V$_5$Al$_{17}$ in I4/mmm by r2SCAN → calculated density 3.62 g/cm3, energy relative to the most stable decomposition products 34 meV per atom, cohesive energy per atom 4.11 eV atom⁻¹, total density of states (TDOS) at E$_F$ 0.17 per eV per atom